DFT results

We ran DFT-r2SCAN on tetragonal SrGeTi$_2$O$_6$ (P4mm, no. 99) and found that its directionally averaged hole effective mass (harmonic mean) is 0.661 m₀.
When tetragonal NiFe intermetallic (P4mm, no. 99) (started as Cmm2) is calculated with optB88-vdW, the mean density of states in a window of roughly ±0.2 eV centred on E$_F$ is 0.786 states/eV per atom, the DOS spin polarization near E$_F$ is -42.25 % and the highest spin moment of any atom is 2.597 μ_B. Measurements on Fe0.5Ni0.5 (alloy, Fm-3m) find an ordered moment of 2.54 μB (single crystal, for Fe, 300 K, disordered, neutron scattering).